{"formula": "Hf2GeSiO8", "sg": "No. 82", "xc": "PBEsol", "remark": "doubtful: it includes the strain energy of another functional's geometry", "formation energy [eV per atom]": -2.95}
{"formula": "KNaTa2Se6", "sg": "P4/mmm", "xc": "SevenNet-l3i5 (machine-learned potential)", "formation energy [eV per atom]": -0.70}
{"formula": "Ca2PdO3", "sg": "Immm", "xc": "LDA", "formation energy [eV per atom]": -2.58}
{"formula": "PtCoGeSi", "sg": "Pm", "xc": "SevenNet-l3i5 (machine-learned potential)", "formation energy [eV per atom]": -0.49}
{"formula": "Sn3Te2", "sg": "No. 11", "xc": "MACE-MPA-0 (machine-learned potential)", "formation energy [eV per atom]": -0.10}
{"formula": "Al5PAs2Sb2", "sg": "No. 160", "xc": "PET-MAD-S 1.6 (machine-learned potential)", "formation energy [eV per atom]": -0.44}
{"formula": "CaMgPBr", "sg": "R3m", "xc": "PBE+D3(BJ)", "formation energy [eV per atom]": -1.40}
{"formula": "LaSc2S4Br", "sg": "P4/mmm", "xc": "PBE", "remark": "doubtful: it includes the strain energy of another functional's geometry", "formation energy [eV per atom]": -1.86}
{"formula": "CuNi2Co", "sg": "No. 160", "xc": "r2SCAN+rVV10", "remark": "doubtful: it includes the strain energy of another functional's geometry", "formation energy [eV per atom]": 0.04}
{"formula": "AlTlLi2", "sg": "No. 225", "xc": "PBE", "formation energy [eV per atom]": -0.13}
{"formula": "WO3", "sg": "P-421m", "xc": "PBE", "formation energy [eV per atom]": -2.17, "experimental value": "WO3 (P21/c): formation enthalpy = -200.84 kcal/mol (298 K)"}
{"formula": "AlMn3Mg2S8", "sg": "No. 166", "xc": "SevenNet-0 (machine-learned potential)", "formation energy [eV per atom]": -0.87}
{"formula": "FeCuCsF6", "sg": "No. 15", "xc": "PBE+U", "formation energy [eV per atom]": -2.53}
{"formula": "Ir4Co3SrO12", "sg": "No. 204", "xc": "PBE+U", "formation energy [eV per atom]": -1.38}
{"formula": "Ru2CTe", "sg": "No. 31", "xc": "PET-OMAD-S (machine-learned potential)", "formation energy [eV per atom]": 0.31}
{"formula": "Si2GeO6", "sg": "No. 21", "xc": "r2SCAN", "formation energy [eV per atom]": -2.60}
{"formula": "Ga3ScO6", "sg": "R3", "xc": "PBEsol", "remark": "doubtful: it includes the strain energy of another functional's geometry", "formation energy [eV per atom]": -2.32}
{"formula": "CuOs2LiO6", "sg": "No. 155", "xc": "PBE", "formation energy [eV per atom]": -1.02}
{"formula": "NiCuSrAs2", "sg": "No. 119", "xc": "LDA", "remark": "doubtful: it includes the strain energy of another functional's geometry", "formation energy [eV per atom]": -0.59}
{"formula": "ordered Cd0.5Hg0.5S", "sg": "No. 156", "xc": "PBEsol", "formation energy [eV per atom]": -0.39}
{"formula": "ordered PbS0.9Se0.1", "sg": "No. 12", "xc": "r2SCAN+rVV10", "remark": "doubtful: it includes the strain energy of another functional's geometry", "formation energy [eV per atom]": -0.74}
{"formula": "GaAl3As3P", "sg": "R3m", "xc": "r2SCAN", "formation energy [eV per atom]": -0.61}
{"formula": "CsCNO", "sg": "Pnma", "xc": "PBE+D3(BJ)", "remark": "doubtful: it includes the strain energy of another functional's geometry", "formation energy [eV per atom]": -1.00}
{"formula": "Cs2Zn3N2Se", "sg": "P6/mmm", "xc": "LDA", "remark": "doubtful: it includes the strain energy of another functional's geometry", "formation energy [eV per atom]": -0.23}